Calculated properties

compound; symmetry; functional; result
Ta2ZrB6; #166; PBEsol; "isotropic aggregate VS 4.716 km s⁻¹; Debye temperature ΘD from the average sound velocity 735.5 K"
PtRuTa2; #139; PBEsol; "single-crystal elastic constant C13 204.8 GPa; single-crystal elastic constant C33 448.1 GPa; single-crystal elastic constant C44 131.0 GPa; direction-averaged Drude plasma frequency 6.310 eV; bare in-plane plasma frequency ωp,ab 6.892 eV; intraband plasma energy for polarisation parallel to the c axis 4.946 eV"